formula & symmetry & theory & mean Bader basin volume (Sr) [Å³] & mean Bader basin volume (Ge) [Å³] & mean Bader basin volume (Si) [Å³] \\
\hline
Sr5Ge5Si2 & C2/m, monoclinic & DFT-r2SCAN & 20.5 & 34.0 & 24.4 \\